ordered SbOBr<sub>0.5</sub>I<sub>0.5</sub> (space group P4mm) by PBE+D3 => electron band mass 0.36 m0
α-tellurium(IV) oxide (space group P4<sub>1</sub>2<sub>1</sub>2), -2.4% [110] uniaxial strain by GGA-PBE => electron band mass 0.72 m0
CdPbSe<sub>2</sub> (space group Cm) by LDA => electron band mass 0.19 m0
PtZrSSe<sub>3</sub>, 2D form by r²SCAN => electron band mass 0.52 m0